Calculated properties

- V10InGa [C2/m, No. 12]: DFT (PBEsol) isotropic aggregate VP 6.242 km/s, aggregate shear-wave velocity VS 3.184 km/s, elastic-constant Debye temperature TD 444.5 K